{"formula": "CsV2O4(IO3)3", "sg": "Ima2", "xc": "DFT (r2SCAN)", "5p orbital population per Cs atom (occupied states)": 6.0, "normalized first moment of the occupied Cs 5p projected density of states about the VBM [eV]": -5.94, "3d orbital population per V atom (occupied states)": 2.9, "normalized first moment of the occupied V 3d projected density of states about the VBM [eV]": -3.63, "5p orbital population per I atom (occupied states)": 2.2, "normalized first moment of the occupied I 5p projected density of states about the VBM [eV]": -5.25}
{"formula": "tetragonal Sn2KCl5", "sg": "I4/mcm", "xc": "r2SCAN+rVV10", "3p orbital population per K atom (occupied states)": 6.0, "normalized first moment of the occupied K 3p projected density of states about the VBM [eV]": -12.20, "5s orbital population per Sn atom (occupied states)": 1.9, "normalized first moment of the occupied Sn 5s projected density of states about the VBM [eV]": -4.31, "5p orbital population per Sn atom (occupied states)": 1.4, "3p orbital population per Cl atom (occupied states)": 5.5}
{"formula": "Ca3Y3N5", "sg": "P-1", "xc": "r2SCAN shifted to the HSE06 gap", "calculated onset energy in excess of the band gap E_g [eV]": 0.04, "energy at which direct absorption first reaches 10 per micrometre [eV]": 2.04, "coefficient of direct absorption for 589 nm light [per μm]": 11, "ideal PCE at 0.5 μm absorber thickness (direct transitions only) [%]": 22.7}
{"formula": "orthorhombic Sn2RhCa", "sg": "Cmcm", "xc": "DFT (r2SCAN)", "mean imaginary dielectric constant ε₂ due to interband transitions at wavelengths of 800 to 2500 nm": 26}
{"formula": "triclinic CoCu2F8", "sg": "P-1", "xc": "r2SCAN+U+rVV10", "stiffness coefficient c44 [GPa]": 29.8, "stiffness coefficient c55 [GPa]": 55.6, "stiffness coefficient c66 [GPa]": 30.2, "stiffness coefficient c14 [GPa]": 28.5, "stiffness coefficient c15 [GPa]": 19.4, "stiffness coefficient c16 [GPa]": 29.8}
{"formula": "tetragonal Al2IrMn", "sg": "I4/mmm", "xc": "r2SCAN with spin–orbit coupling", "magnetocrystalline anisotropy energy per unit volume [MJ/m³]": -12.0, "MAE [meV per magnetic atom]": -4.1}
{"formula": "tetragonal Cu4KSe3", "sg": "P4/mmm", "xc": "DFT (r2SCAN)", "ε_2^inter(3 eV)": 3.5, "ε_2^inter(5 eV)": 8.2}
{"formula": "Mn2Pd2Au", "sg": "C2/m", "xc": "DFT (r2SCAN)", "total magnetic moment per atom [μ_B/atom]": 0.00}